First-principles data

| compound | space group | theory | result |
|---|---|---|---|
| Ca2BiSb | R3m | r2SCAN+rVV10 | magnitude of CQ(Sb) 576 MHz; highest ν_NQR(Sb) 173 MHz |
| Ag2ZnAl | Imm2 | r2SCAN | magnitude of CQ(Al) 1.60 MHz; highest ν_NQR(Al) 0.478 MHz |
| Zr3Zn2Al | P4/mmm | r2SCAN | magnitude of CQ(Al) 8.43 MHz; highest ν_NQR(Al) 2.53 MHz |
| MgZrSn | Pnma | r2SCAN | magnitude of CQ(Zr) 5.46 MHz; highest ν_NQR(Zr) 1.53 MHz; electric field gradient (EFG) Vzz at tin nuclei 9.37 ×10²¹ V/m²; asymmetry parameter of the electric field gradient at Sn 0.27 |